First-principles data

Formula  Space group  System  Functional  Remark  Result
rhombohedral Mn$_4$Ti$_5$  R-3, no. 148  -  r²SCAN  -  compression modulus 67 GPa
hexagonal ordered CrSe$_{0.5}$S$_{0.5}$  P-6m2, no. 187  -  r²SCAN  -  modulus of rigidity 23 GPa; E-modulus 63 GPa
triclinic SiN$_2$O$_7$  P-1, no. 2  -  r2SCAN+rVV10  the magnetic order is undecided  maximum magnetic moment on an individual atom 0.56 μB; μ_0M_s 0.05 T; FM stabilisation energy against the most favourable competing order 0.0 meV per magnetic atom
monoclinic Ga$_3$O$_4$  C2/m, no. 12  -  r²SCAN  -  V/N 11.0 Å^3/atom
tetragonal CuPd$_3$Ni$_4$  P4/mmm, no. 123  double counting: fixed, bands: pbesol, kelvin: 600  PBEsol+DMFT at 600 K with a fixed double counting  -  relative DMFT spectral weight of the magnetic ions at the poorer gap edge (taken as 0 for no gap or a gap set by a wide band) 0.00 %
monoclinic AlZr$_6$Ge  C2/m, no. 12  -  r²SCAN  -  net spin moment 0.00 μB/atom
monoclinic MnLaBaF$_7$  Pc, no. 7  -  r2SCAN+U  the magnetic order is undecided  net spin moment 0.50 μB/atom
monoclinic V$_2$MnMg$_3$O$_6$  P2/m, no. 10  -  r2SCAN+U  -  ρ$_{calc}$ 4.58 g/cm³
triclinic VCs$_8$As$_{14}$O$_3$F(1-10) slab  P1, no. 1  -  r2SCAN+rVV10  perhaps lowered by a distortion  surface energy σ 0.20 J m⁻²
monoclinic Ir$_2$AsO$_5$  C2/m, no. 12  -  r2SCAN+rVV10  -  theoretical E$_g$ 0.31 eV
tetragonal MoSiO$_5$  P4/n, no. 85  -  HSE  -  theoretical E$_g$ 3.84 eV
monoclinic GaZn$_2$Sc  Cm, no. 8  -  r²SCAN  -  ρ$_{calc}$ 6.12 g/cm³; decomposition energy (negative if stable) 48 meV/atom; energy of cohesion 2.88 eV atom⁻¹; density of states at the Fermi level 0.39 per eV per atom
Pt3RhO5  Pnma  -  r²SCAN  -  V/N 11.5 Å^3/atom
Bi2NiTcO6  R3  -  r2SCAN+rVV10  -  net spin moment 0.10 μB/atom
monoclinic Fe$_6$Co$_7$Ni$_{10}$Si$_7$O$_{40}$  Cm, no. 8  -  r²SCAN  -  compression modulus 208 GPa
hexagonal Nb$_4$TiTe$_8$  P6$_3$/mmc, no. 194  -  GGA-PBEsol  -  V/N 24.5 Å^3/atom